## HfO2 in Pca21, No. 29, hafnium-site vacancy (V(Hf)), net spin moment: 1 μB for charge -3, 0 μB for charge -4, metastable defect configuration for charge -4
HSE06 results
remark: one charge is never the lowest (negative U); the carrier changes its orbital on the way; from an extrapolated curve; such barriers missed their lab check, and real ones can be far lower
classical capture barrier from the configuration-coordinate curves (hole capture at charge -4): 0.03 eV

## 4H-SiC in P63mc, No. 186, silver interstitial (Ag(i)), net spin moment: 1 μB for charge 0, 0 μB for charge -1, metastable defect configuration for charge 0
r2SCAN results
remark: one charge is never the lowest (negative U); from an extrapolated curve; such barriers missed their lab check, and real ones can be far lower
classical capture barrier from the configuration-coordinate curves (hole capture at charge -1): 1.31 eV